{"compound": "orthorhombic VPO4", "space_group": "Cmcm, No. 63", "method": "Boltzmann equation in the hybrid HSE06", "share of the lattice thermal conductivity that is tunnelling between modes at 300 K by the Boltzmann equation in HSE06 [%]": 1.13, "mean width of the phonons, as a share of their frequency, at 300 K by the Boltzmann equation in HSE06 [%]": 0.91}
{"compound": "In2AlP3", "space_group": "I-4m2, No. 119", "method": "Boltzmann equation in the hybrid HSE06", "share of the lattice thermal conductivity that is tunnelling between modes at 300 K by the Boltzmann equation in HSE06 [%]": 0.25, "ratio of the best direction's lattice thermal conductivity to the worst's at 300 K by the Boltzmann equation in HSE06": 1.42, "lattice thermal conductivity in HSE06 at 300 K in the worst direction [W/(m K)]": 28.6, "mean width of the phonons, as a share of their frequency, at 300 K by the Boltzmann equation in HSE06 [%]": 0.46, "mean lattice thermal conductivity at 300 K by the Boltzmann equation in HSE06 [W/(m K)]": 36.52}
{"compound": "LiCaBi", "space_group": "Pnma, No. 62", "method": "Boltzmann equation in the hybrid HSE06", "share of the lattice thermal conductivity that is tunnelling between modes at 300 K by the Boltzmann equation in HSE06 [%]": 3.00, "ratio of the best direction's lattice thermal conductivity to the worst's at 300 K by the Boltzmann equation in HSE06": 1.41, "lattice thermal conductivity in its worst direction at 300 K by the Boltzmann equation in HSE06 [W/(m K)]": 2.41, "mean width of the phonons, as a share of their frequency, at 300 K by the Boltzmann equation in HSE06 [%]": 1.70, "mean lattice thermal conductivity in HSE06 at 300 K [W/(m K)]": 3.03}
{"compound": "CaPtO3", "space_group": "Cmcm, No. 63", "method": "Boltzmann equation in the hybrid HSE06", "share of the lattice thermal conductivity that is tunnelling between modes at 300 K by the Boltzmann equation in HSE06 [%]": 0.73, "ratio of the best direction's lattice thermal conductivity to the worst's at 300 K by the Boltzmann equation in HSE06": 4.12, "lattice thermal conductivity in its worst direction at 300 K by the Boltzmann equation in HSE06 [W/(m K)]": 11.50, "mean width of the phonons, as a share of their frequency, in HSE06 at 300 K [%]": 0.8, "mean lattice thermal conductivity at 300 K by the Boltzmann equation in HSE06 [W/(m K)]": 27.17}
{"compound": "ordered Mg0.5Cd0.5GeP2", "space_group": "I-4, No. 82", "method": "Boltzmann equation in the hybrid HSE06", "share of the lattice thermal conductivity that is tunnelling between modes at 300 K by the Boltzmann equation in HSE06 [%]": 0.50, "ratio of the best direction's lattice thermal conductivity to the worst's at 300 K by the Boltzmann equation in HSE06": 1.05, "lattice thermal conductivity in its worst direction at 300 K by the Boltzmann equation in HSE06 [W/(m K)]": 14.09, "mean width of the phonons, as a share of their frequency, at 300 K by the Boltzmann equation in HSE06 [%]": 0.71, "mean lattice thermal conductivity in HSE06 at 300 K [W/(m K)]": 14.55}
{"compound": "ordered Cd0.25Zn0.75Se", "space_group": "P-43m, No. 215", "method": "Boltzmann equation in the hybrid HSE06", "share of the lattice thermal conductivity that is tunnelling between modes at 300 K by the Boltzmann equation in HSE06 [%]": 2.00, "ratio of the best direction's lattice thermal conductivity to the worst's at 300 K by the Boltzmann equation in HSE06": 1.00, "lattice thermal conductivity in its worst direction at 300 K by the Boltzmann equation in HSE06 [W/(m K)]": 8.83, "mean width of the phonons, as a share of their frequency, at 300 K by the Boltzmann equation in HSE06 [%]": 1.20, "mean lattice thermal conductivity in HSE06 at 300 K [W/(m K)]": 8.8}
{"compound": "HgGa4P4Se", "space_group": "R3m, No. 160", "method": "Boltzmann equation in the hybrid HSE06", "share of the lattice thermal conductivity that is tunnelling between modes at 300 K by the Boltzmann equation in HSE06 [%]": 1.67, "ratio of the best direction's lattice thermal conductivity to the worst's at 300 K by the Boltzmann equation in HSE06": 4.74, "lattice thermal conductivity in its worst direction at 300 K by the Boltzmann equation in HSE06 [W/(m K)]": 1.67, "mean width of the phonons, as a share of their frequency, at 300 K by the Boltzmann equation in HSE06 [%]": 2.10, "mean lattice thermal conductivity in HSE06 at 300 K [W/(m K)]": 5.85}
{"compound": "InRhF6", "space_group": "R-3, No. 148", "method": "Boltzmann equation in the hybrid HSE06", "share of the lattice thermal conductivity that is tunnelling between modes at 300 K by the Boltzmann equation in HSE06 [%]": 3.51, "ratio of the best direction's lattice thermal conductivity to the worst's at 300 K by the Boltzmann equation in HSE06": 1.55, "lattice thermal conductivity in its worst direction at 300 K by the Boltzmann equation in HSE06 [W/(m K)]": 6.92, "mean width of the phonons, as a share of their frequency, in HSE06 at 300 K [%]": 2.7, "mean lattice thermal conductivity in HSE06 at 300 K [W/(m K)]": 8.19}
{"compound": "Sr3MgGeN4", "space_group": "Pnna, No. 52", "method": "Boltzmann equation in the hybrid HSE06", "share of the lattice thermal conductivity that is tunnelling between modes at 300 K by the Boltzmann equation in HSE06 [%]": 10.24, "ratio of the lattice thermal conductivity in HSE06 at 300 K in the best direction to that in the worst": 1.31, "lattice thermal conductivity in HSE06 at 300 K in the worst direction [W/(m K)]": 3.02, "mean width of the phonons, as a share of their frequency, in HSE06 at 300 K [%]": 1.9, "mean lattice thermal conductivity at 300 K by the Boltzmann equation in HSE06 [W/(m K)]": 3.57}
{"compound": "Mg2InAsN4", "space_group": "Pmn21, No. 31", "method": "Boltzmann equation in the hybrid HSE06", "share of the lattice thermal conductivity that is tunnelling between modes at 300 K by the Boltzmann equation in HSE06 [%]": 0.40, "ratio of the best direction's lattice thermal conductivity to the worst's at 300 K by the Boltzmann equation in HSE06": 1.34, "lattice thermal conductivity in HSE06 at 300 K in the worst direction [W/(m K)]": 32.3, "mean width of the phonons, as a share of their frequency, at 300 K by the Boltzmann equation in HSE06 [%]": 0.54, "mean lattice thermal conductivity at 300 K by the Boltzmann equation in HSE06 [W/(m K)]": 39.33}
{"compound": "Y2ZrO5", "space_group": "Cmc21, No. 36", "method": "Boltzmann equation in the hybrid HSE06", "share of the lattice thermal conductivity that is tunnelling between modes at 300 K by the Boltzmann equation in HSE06 [%]": 4.40, "ratio of the best direction's lattice thermal conductivity to the worst's at 300 K by the Boltzmann equation in HSE06": 1.38, "lattice thermal conductivity in its worst direction at 300 K by the Boltzmann equation in HSE06 [W/(m K)]": 7.71, "mean width of the phonons, as a share of their frequency, at 300 K by the Boltzmann equation in HSE06 [%]": 1.91, "mean lattice thermal conductivity in HSE06 at 300 K [W/(m K)]": 9.6}
{"compound": "Pr2CuFeO6", "space_group": "P21/c, No. 14", "method": "Boltzmann equation in the hybrid HSE06", "share of the lattice thermal conductivity that is tunnelling between modes at 300 K by the Boltzmann equation in HSE06 [%]": 8.99, "mean width of the phonons, as a share of their frequency, in HSE06 at 300 K [%]": 2.5}
{"compound": "ilmenite-type CaSnO3", "method": "Boltzmann equation in the hybrid HSE06", "share of the lattice thermal conductivity that is tunnelling between modes at 300 K by the Boltzmann equation in HSE06 [%]": 2.40, "ratio of the best direction's lattice thermal conductivity to the worst's at 300 K by the Boltzmann equation in HSE06": 1.46, "lattice thermal conductivity in its worst direction at 300 K by the Boltzmann equation in HSE06 [W/(m K)]": 9.13, "mean width of the phonons, as a share of their frequency, in HSE06 at 300 K [%]": 1.5, "mean lattice thermal conductivity in HSE06 at 300 K [W/(m K)]": 11.92, "expt.": "CaSnO3 (Pnma): thermal conductivity 0.0327 W/(cm K) (318.7 K, specimen density 5.08 g/cm3, 0.57% water absorption)"}
{"compound": "fergusonite YNbO4", "method": "Boltzmann equation in the hybrid HSE06", "share of the lattice thermal conductivity that is tunnelling between modes at 300 K by the Boltzmann equation in HSE06 [%]": 10.00, "ratio of the lattice thermal conductivity in HSE06 at 300 K in the best direction to that in the worst": 1.42, "lattice thermal conductivity in HSE06 at 300 K in the worst direction [W/(m K)]": 3.78, "mean width of the phonons, as a share of their frequency, in HSE06 at 300 K [%]": 2.5, "mean lattice thermal conductivity at 300 K by the Boltzmann equation in HSE06 [W/(m K)]": 4.79}
{"compound": "ErTaO4", "space_group": "C2/c", "method": "Boltzmann equation in the hybrid HSE06", "share of the lattice thermal conductivity that is tunnelling between modes at 300 K by the Boltzmann equation in HSE06 [%]": 6.82, "ratio of the best direction's lattice thermal conductivity to the worst's at 300 K by the Boltzmann equation in HSE06": 1.62, "lattice thermal conductivity in its worst direction at 300 K by the Boltzmann equation in HSE06 [W/(m K)]": 4.26, "mean width of the phonons, as a share of their frequency, at 300 K by the Boltzmann equation in HSE06 [%]": 2.20, "mean lattice thermal conductivity in HSE06 at 300 K [W/(m K)]": 5.76}
{"compound": "BiMoO4", "space_group": "Cmcm, No. 63", "method": "Boltzmann equation in the hybrid HSE06", "share of the lattice thermal conductivity that is tunnelling between modes at 300 K by the Boltzmann equation in HSE06 [%]": 21.48, "mean width of the phonons, as a share of their frequency, at 300 K by the Boltzmann equation in HSE06 [%]": 4.55}
{"compound": "K2NaAlP2", "space_group": "Ibam, No. 72", "method": "Boltzmann equation in the hybrid HSE06", "share of the lattice thermal conductivity that is tunnelling between modes at 300 K by the Boltzmann equation in HSE06 [%]": 6.34, "ratio of the best direction's lattice thermal conductivity to the worst's at 300 K by the Boltzmann equation in HSE06": 2.23, "lattice thermal conductivity in its worst direction at 300 K by the Boltzmann equation in HSE06 [W/(m K)]": 1.58, "mean width of the phonons, as a share of their frequency, at 300 K by the Boltzmann equation in HSE06 [%]": 2.04, "mean lattice thermal conductivity in HSE06 at 300 K [W/(m K)]": 2.48}
{"compound": "TbAgPd6O8", "space_group": "Pm-3, No. 200", "method": "Boltzmann equation in the hybrid HSE06", "share of the lattice thermal conductivity that is tunnelling between modes at 300 K by the Boltzmann equation in HSE06 [%]": 3.07, "ratio of the best direction's lattice thermal conductivity to the worst's at 300 K by the Boltzmann equation in HSE06": 1.00, "lattice thermal conductivity in its worst direction at 300 K by the Boltzmann equation in HSE06 [W/(m K)]": 13.31, "mean width of the phonons, as a share of their frequency, at 300 K by the Boltzmann equation in HSE06 [%]": 0.90, "mean lattice thermal conductivity in HSE06 at 300 K [W/(m K)]": 13.3}
{"compound": "NiGeO2", "space_group": "P1, No. 1", "method": "Boltzmann equation in the hybrid HSE06", "share of the lattice thermal conductivity that is tunnelling between modes at 300 K by the Boltzmann equation in HSE06 [%]": 7.00, "mean width of the phonons, as a share of their frequency, at 300 K by the Boltzmann equation in HSE06 [%]": 3.20}
{"compound": "Cs2HgSe2", "space_group": "I4/mmm, No. 139", "method": "Boltzmann equation in the hybrid HSE06", "share of the lattice thermal conductivity that is tunnelling between modes at 300 K by the Boltzmann equation in HSE06 [%]": 9.63, "ratio of the best direction's lattice thermal conductivity to the worst's at 300 K by the Boltzmann equation in HSE06": 1.10, "lattice thermal conductivity in its worst direction at 300 K by the Boltzmann equation in HSE06 [W/(m K)]": 0.61, "mean width of the phonons, as a share of their frequency, at 300 K by the Boltzmann equation in HSE06 [%]": 6.45, "mean lattice thermal conductivity in HSE06 at 300 K [W/(m K)]": 0.652}
{"compound": "ordered Mg0.75Hg0.25Te", "space_group": "P-43m, No. 215", "method": "Boltzmann equation in the hybrid HSE06", "share of the lattice thermal conductivity that is tunnelling between modes at 300 K by the Boltzmann equation in HSE06 [%]": 2.85, "ratio of the best direction's lattice thermal conductivity to the worst's at 300 K by the Boltzmann equation in HSE06": 1.00, "lattice thermal conductivity in its worst direction at 300 K by the Boltzmann equation in HSE06 [W/(m K)]": 3.06, "mean width of the phonons, as a share of their frequency, at 300 K by the Boltzmann equation in HSE06 [%]": 1.59, "mean lattice thermal conductivity at 300 K by the Boltzmann equation in HSE06 [W/(m K)]": 3.06, "mean lattice thermal conductivity in HSE06 at 300 K in grains of 20 nm [W/(m K)]": 1.07}
{"compound": "Sr4SeS3", "space_group": "C2/m", "method": "Boltzmann equation in the hybrid HSE06", "share of the lattice thermal conductivity that is tunnelling between modes at 300 K by the Boltzmann equation in HSE06 [%]": 2.82, "ratio of the best direction's lattice thermal conductivity to the worst's at 300 K by the Boltzmann equation in HSE06": 1.24, "lattice thermal conductivity in its worst direction at 300 K by the Boltzmann equation in HSE06 [W/(m K)]": 5.11, "mean width of the phonons, as a share of their frequency, at 300 K by the Boltzmann equation in HSE06 [%]": 1.35, "mean lattice thermal conductivity at 300 K by the Boltzmann equation in HSE06 [W/(m K)]": 5.77, "mean lattice thermal conductivity in HSE06 at 300 K in grains of 20 nm [W/(m K)]": 2.18}
{"compound": "LaGeBO5", "space_group": "P31", "method": "Boltzmann equation in the hybrid HSE06", "share of the lattice thermal conductivity that is tunnelling between modes at 300 K by the Boltzmann equation in HSE06 [%]": 13.70, "ratio of the best direction's lattice thermal conductivity to the worst's at 300 K by the Boltzmann equation in HSE06": 1.92, "lattice thermal conductivity in its worst direction at 300 K by the Boltzmann equation in HSE06 [W/(m K)]": 2.52, "mean width of the phonons, as a share of their frequency, at 300 K by the Boltzmann equation in HSE06 [%]": 1.98, "mean lattice thermal conductivity in HSE06 at 300 K [W/(m K)]": 3.3}
{"compound": "CdTa2O6", "space_group": "Pbcn", "method": "Boltzmann equation in the hybrid HSE06", "share of the lattice thermal conductivity that is tunnelling between modes at 300 K by the Boltzmann equation in HSE06 [%]": 15.73, "ratio of the best direction's lattice thermal conductivity to the worst's at 300 K by the Boltzmann equation in HSE06": 1.47, "lattice thermal conductivity in HSE06 at 300 K in the worst direction [W/(m K)]": 3.07, "mean width of the phonons, as a share of their frequency, at 300 K by the Boltzmann equation in HSE06 [%]": 2.62, "mean lattice thermal conductivity at 300 K by the Boltzmann equation in HSE06 [W/(m K)]": 3.77}